DFT results

In₂TlNaCl₄ (P2/m) / r2SCAN+rVV10 / enthalpy of formation -1.26 eV/atom
WNbTa₂C₂ (P3m1) / rSCAN / enthalpy of formation -0.53 eV/atom
ordered Hf₄GaSi₀.₅Ge₀.₅ (P422) / HSE / enthalpy of formation -0.62 eV/atom
Pb₄SrSeS₄ (Imm2) / HSE / enthalpy of formation -0.93 eV/atom
Ga₂NbTi₃N₂ (P3m1) / r²SCAN / enthalpy of formation -1.21 eV/atom
TiLa₂CaO₆ (R3) / SevenNet-l3i5 (machine-learned potential) / enthalpy of formation -3.28 eV/atom
IrRuSrAs₂ (I4̄m2) / LDA / enthalpy of formation -0.63 eV/atom
vacancy-ordered double perovskite Rb2HfCl6 (Fm-3m) / GGA-PBEsol / enthalpy of formation -2.04 eV/atom
LaZr2Ir2 (I4/mmm) / PET-MAD-S 1.6 (machine-learned potential) / enthalpy of formation -0.82 eV/atom
Al₅N₃O₃ (Pmm2) / GGA-PBEsol / enthalpy of formation -2.08 eV/atom
Li₂RbSbBr₆ (R3̄) / LDA / enthalpy of formation -1.50 eV/atom
Fr2CsH3 (I4/mmm) / r2SCAN+D3(BJ)-ATM / enthalpy of formation -0.25 eV/atom
HgPb₃Se₂Te₂ (R3̄m) / GGA-PBEsol / enthalpy of formation -0.32 eV/atom
ordered In₀.₆Ga₀.₂Al₀.₂P (R3m) / GGA-PBEsol / enthalpy of formation -0.29 eV/atom
Ga₅CoZr (P4/mmm) / GGA-PBEsol / enthalpy of formation -0.47 eV/atom
Zr2VC3 (P-3m1) / mBEEF / enthalpy of formation -0.73 eV/atom